Crystal	Case	Theory	Remark	Result
thermal ALD of Ir on Ir(111) from Ir(acetylacetonate)(CO)₂, followed by CH₃CH(CH₃)OH	doses: 10 Pa for 2 s then 100 Pa for 10 s, with 5 s purges, acac: acetylacetonate	a mean-field microkinetic model on RPBE//rev-vdW-DF2 (worse than guessing on published processes)	this model missed its lab check; the model has no sink for the precursor's carbon, so any that stays limits growth; no growth of Ir, with solid C favoured; that may be false, as this functional puts deposition too far uphill	net Ir GPC at 100 °C 0.00 atoms/nm²; net Ir GPC at 200 °C 0.00 atoms/nm²; net Ir GPC at 300 °C 0.00 atoms/nm²; net Ir GPC at 400 °C 0.00 atoms/nm²
IrSi growth on the Si-terminated IrSi(011) surface (indexed with b < a < c) by thermal ALD with sequential pulses of Ir(Me-amd)(CO)₂ and then Si₃H₈	doses: 10 Pa for 2 s then 100 Pa for 10 s, with 5 s purges, Me-amd: N,N'-dimethylacetamidinate	a mean-field microkinetic model on optB88-vdW//rev-vdW-DF2 (worse than guessing on published processes)	this model missed its lab check; growth from the precursor alone may be false; the precursor already loosens a ligand as it lands; the model has no sink for the precursor's carbon, so any that stays limits growth; no growth of IrSi, with solid Si3N4 favoured; that may be false, as this functional puts deposition too far uphill; not yet steady	net Ir GPC at 100 °C 0.0081 atoms/nm²; net Si GPC at 100 °C 0.013 atoms/nm²